Formula	Symmetry	System	Method	Result
Y7Au2Te2	Imm2, orthorhombic	197Au Mössbauer spectroscopy	r²SCAN	quadrupole splitting (Au) 1.88 mm/s; field gradient Vzz (Au) 17.3 ×10²¹ V/m²; field gradient's asymmetry (Au) 0.43
TaFe2Pt8	C2/m, monoclinic	-	r²SCAN+SOC	orbital moments (spins along b, Ta) -0.021 μB; orbital moments (spins along b, Fe) 0.068 μB; orbital moments (spins along [101], Ta) 0.000 μB; orbital moments (spins along [101], Fe) 0.068 μB